| Crystal | Case | Method | Remark | Quadrupole coupling eQVzz/h of ⁶⁹Ga [MHz] |
|---|---|---|---|---|
| hexagonal GaN | Be_Ga-Zn_Ga complex, charge -1, spin 1/2, about C1 symmetry, nucleus: Ga with 4 N at 1.95 to 1.97 Å, 4.59 Å from the atom with the most spin | PBEsol on HSE06 geometries | the sign means little, as η is near 1 | 6.23 |